DFT results

Task: estimate the DFT-HSE06 result for an oxygen–silicon defect pair (O(i)–Si(C)) in 4H-silicon carbide (most favourable atomic arrangement for each defect charge) (remark: it may have changed its form; not checked against measurements).
Answer: formation energy at +2% (001) biaxial strain relative to the unstrained crystal, q = 0 -1293 meV